Computed values

Task: estimate the HSE06@PBE result for SnSSe (P-3m1) (+1.5% biaxial strain in the (0001) plane, other dimensions held).
Answer: calculated minimum direct energy gap 1.668 eV

Q: What does HSE06@PBE give for ZrSi₂O₆ (C222) ((001) in-plane biaxial strain of +1.2%)?
A: The calculated minimum direct energy gap is 7.005 eV.

Q: What does HSEsol give for K₄ZnP₂ (R3̄m)?
A: The calculated minimum direct energy gap is 1.704 eV.

Task: estimate the vdW-DF-cx result for CaPbTi₂O₆ (P4/mmm) (using the CaPbNb₂O₆ cell parameters).
Answer: calculated minimum direct energy gap 1.845 eV

Q: What does HSE06@PBE give for Ge₇Si (C2/m) ((001) in-plane biaxial strain of +0.5%)?
A: The calculated minimum direct energy gap is 0.755 eV.

Q: What does DFT-r2SCAN give for HfSiO₄ (F4̄3m) ((001) in-plane biaxial strain of -1.6%)?
A: The calculated minimum direct energy gap is 5.329 eV.

Q: What does HSE06@PBE give for spinel CdY₂Se₄ (+0.75% [110]/[001] shear strain)?
A: The calculated minimum direct energy gap is 1.476 eV.

Q: What does GW (G0W0 from LDA) give for KLiH₂S₂ (P4̄m2)?
A: The calculated minimum direct energy gap is 5.047 eV.

Q: What does GW (G0W0 from PBE) give for tetragonal BaTiO3 (P4mm) (+2% biaxial strain in the (001) plane, other dimensions held)?
A: The calculated minimum direct energy gap is 3.608 eV.
In experiments on unstrained BaTiO3 (P4mm), the smallest direct gap is 3.05 eV (298 K, optical absorption).

Q: What does PBE+U give for BaMnAsBi (I4/mmm)?
A: The calculated minimum direct energy gap is 0.349 eV.

Task: estimate the AM05 result for Cu2ZnSnS4 (I-4) (+0.5% uniaxial strain along [001]).
Answer: calculated minimum direct energy gap 0.217 eV

Task: estimate the rev-vdW-DF2 result for trigonal GeSb₄Te₇ (+2.4% (0001) biaxial strain, out-of-plane dimension fixed) (remark: doubtful: the gap is so narrow that the bands may be crossed or inverted).
Answer: calculated minimum direct energy gap 0.145 eV

Q: What does DFT (LDA) give for cubic Cs₂AgSbBr₆ ((001) in-plane biaxial strain of -2%)?
A: The calculated minimum direct energy gap is 1.831 eV.

Q: What does DFT (LDA) give for La₂O₂Se (P3̄m1)?
A: The calculated minimum direct energy gap is 2.393 eV.

Task: estimate the LAK result for zinc-blende GaN (F-43m).
Answer: calculated minimum direct energy gap 2.316 eV
Measurements on GaN (F-43m) find a band gap of 3.27 eV (zinc-blende, approximate value).

Task: estimate the DFT-r2SCAN result for anatase TiO2 (I41/amd).
Answer: calculated minimum direct energy gap 2.823 eV
As measured, it has a smallest direct gap of 3.5 eV (anatase).